DFT results

With MACE-MPA-0 (machine-learned potential), we obtain for silicon (311) (16.4 Å thick hydrogen-passivated film) an E_surf with the bulk solid and H2 molecules as reference states of 0.332 J m⁻².
With DFT (r2SCAN), we obtain for a Se dopant on a P site (SeP) in P1 W3 (No. 121) (Se doping level: 25%) a D(E) averaged from about 0.4 eV below to about 0.4 eV above E_F of 0.605 states/eV per atom.